crystal	system	theory	remark	result
Si(111) covered by 1 ML H (one per top Si atom)	etch step (*Si)3SiF + HF(g) + H2O(g) → (*Si)2SiF2 + *SiH + H2O(g) (HF breaking the Si-Si back bond, with H2O as the proton's relay), 1.15 nm² surface cell	HSE06-D3(BJ)//r2SCAN+rVV10	r2SCAN+rVV10 missed its lab check on barriers; a lower path may exist; other bonds change too	energy barrier from the adsorbed state 2.16 eV; transition-state energy relative to the separated reactants 1.40 eV; reverse activation energy from the adsorbed products 2.01 eV
Nb$_{2}$O$_{5}$ glass	reaction Nb-O + H2O → Nb-OH + H-O of one molecule with one Nb-O bond, via the lowest-energy TS located among the bonds studied	PBE0-D3(BJ) on r2SCAN+rVV10 geometries	barely checked against measurements; a learned potential made the glass; probably about 0.2 eV too low, to judge by coupled cluster on molecules; the search is unsure in glasses with a metal; the molecule may have easier ways to react; the attacked bond doesn't fully break	activation energy E$_{a}$ from the lowest-energy pre-reaction state at the bond 0.76 eV